DFT results

At the EAM (force field) level, AuNi$_{4}$ [C2/m] shows an arithmetic mean of the Voigt and Reuss shear moduli of 49.00 GPa, a modulus of elasticity (Hill average) of 132.1 GPa, an isotropic Poisson ratio (VRH) of 0.348, a longitudinal wave speed c$_{L}$ in a polycrystal of 4.219 km/s, a speed of sound (shear waves, polycrystal) of 2.038 km/s and a Θ$_{D}$ (elastic) of 296.6 K.
At the LDA level, Al$_{2}$MoTi [Imm2] (remark: doubtful: it includes the strain energy of another functional's geometry) shows a ΔH$_{f}$ of -0.27 eV atom⁻¹.
According to HSE06, oxygen at the nitrogen position in dicalcium nitride [R$\bar{3}$m] (1 out of 16) has an electronic DOS in a window of about ±0.4 eV centered on the Fermi energy of 0.231 states/eV per atom.
At the r²SCAN+D3(BJ) level, a (010)-oriented surface of Cd$_{2}$OS [Cm] (t$_{film}$ = 7.7 Å) shows an E$_{surf}$ of 0.71 J/m^2.